Simulation summary

We ran r2SCAN+rVV10 on one Ar atom in densified amorphous SiO2 (at one cell's lowest site, centred 2.43 Å from the nearest atom of the undisturbed glass, closest contact Ar to O 2.75 Å, at rest) (remark: the glass is a bond-switching model) and found that its highest harmonic frequency from the guest-only partial Hessian is 200 cm^-1, its harmonic vibrational frequency of the guest's 2nd highest mode with the glass atoms frozen is 100 cm^-1 and its 3rd highest harmonic eigenfrequency of the guest with the glass immobilised is 80 cm^-1.